MoGeSi [P4/nmm]; optB88-vdW; average DOS within approximately ±0.2 eV of the Fermi level 0.134 states/eV per atom
Ag2PdY3 [P-3m1], (11-20) surface plane, 10.0-Å-thick slab; rMS-RPBEl; average DOS within approximately ±0.2 eV of the Fermi level 0.820 states/eV per atom
GaZr2Y, (110)-oriented slab, ~8 Å thick, indexed on the ordered crystal's axes, outermost Zr replaced by Hf; MS-PBEl; average DOS within approximately ±0.2 eV of the Fermi level 1.090 states/eV per atom
Ga6Co5 [Immm], (001) surface plane, 12.0-Å-thick slab; GGA-PBEsol; average DOS within approximately ±0.2 eV of the Fermi level 0.542 states/eV per atom
GaScMg [Pnma], (001) surface plane, 8.3-Å-thick slab; r2SCAN meta-GGA; average DOS within approximately ±0.2 eV of the Fermi level 0.989 states/eV per atom
YCu4 [I4/mmm], (001) surface, 4.4 Å film; BEEF-vdW; average DOS within approximately ±0.2 eV of the Fermi level 0.592 states/eV per atom
Al5Ir4Nb [P4/mmm], (110) surface plane, 8.4-Å-thick slab; optB88-vdW; average DOS within approximately ±0.2 eV of the Fermi level 0.437 states/eV per atom
Pd3Sc2Mg [P4/mmm], (110) surface plane, 9.3-Å-thick slab; r2SCAN meta-GGA; average DOS within approximately ±0.2 eV of the Fermi level 0.500 states/eV per atom
Bi2Ti [Fddd], (010) surface plane, 5.1-Å-thick slab; GGA-PBEsol; average DOS within approximately ±0.2 eV of the Fermi level 0.974 states/eV per atom
AlCuPtMn, (110)-oriented slab, ~11 Å thick; GGA-PBEsol; average DOS within approximately ±0.2 eV of the Fermi level 0.456 states/eV per atom; near-EF spin polarization -11.12 %; highest spin magnetic moment among all atomic sites 3.900 Bohr magnetons
CoFe6 [R-3m]; BEEF-vdW; average DOS within approximately ±0.2 eV of the Fermi level 0.733 states/eV per atom; near-EF spin polarization 27.58 %; highest spin magnetic moment among all atomic sites 2.504 Bohr magnetons
BiNiZr [F-43m]; r2SCAN meta-GGA; average DOS within approximately ±0.2 eV of the Fermi level 0.612 states/eV per atom; ⟨vF⟩ 4.684 10⁵ m/s